DFT results

Q: What does r²SCAN give for Zr3TiSn2 in Ibam, no. 72?
A: The mean Bader charge (Zr) is 1.04 e, the mean Bader charge (Ti) is 0.68 e and the mean Bader charge (Sn) is -1.89 e.

Q: What does r²SCAN+rVV10 give for HfP2S7 in Fddd, no. 70?
A: The electron mass (along c) is 0.90 m_e, the electron mass (along b) is 2.9 m_e and the electron mass (along a) is 3.8 m_e.

Q: What does r²SCAN+rVV10 give for CsCaHgBr5 in C2/c, no. 15?
A: The nearest neighbours (Hg–Br) is 2.63 Å, the nearest neighbours (Ca–Br) is 2.77 Å and the nearest neighbours (Cs–Br) is 3.51 Å.

Task: estimate the r²SCAN shifted to the HSE06 gap result for SrFe2OS2 in Pmmn, no. 59.
Answer: refractive index at long wavelengths 2.39, electronic permittivity 5.73, refractive index at 589 nm 2.72, birefringence at long wavelengths 0.310, birefringence at 589 nm 0.669 and onset of direct absorption at 1 per μm 2.52 eV